First-principles data

NbCoAu (Cmcm) by r2SCAN => magnetic moment per atom 0.00 Bohr magnetons per atom
lithiophorite (LiMn3Al2O6(OH)6) by r²SCAN+U+rVV10 => magnetic moment per atom 0.00 Bohr magnetons per atom
K2UGeS4 (P2/m) by r²SCAN+rVV10 => magnetic moment per atom 0.00 Bohr magnetons per atom
V3Ru4Ge (R-3m) by r2SCAN => magnetic moment per atom 0.23 Bohr magnetons per atom